crystal  case  method  remark  nuclear quadrupole coupling constant C_Q of ¹⁷O [MHz]  quadrupolar asymmetry parameter ηQ
InGaZnO₄ (amorphous, low density, 4.75 g/cm³)  O atom (of a hydroxyl; neighbours Ga at 1.97 Å (which has 4 O), In at 2.14 Å (5 O), Zn at 2.47 Å (4 O); H at 0.981 Å; 0.98 Å from the defect) at interstitial H (charge +1; as a hydroxyl; nearest metals Ga at 2.4 Å, In at 2.7 Å, Zn at 2.9 Å, In at 2.9 Å and Zn at 3.2 Å)  r2SCAN meta-GGA  such values missed their lab check; a learned potential made the glass; the sign means little, as η is near 1  6.45  0.82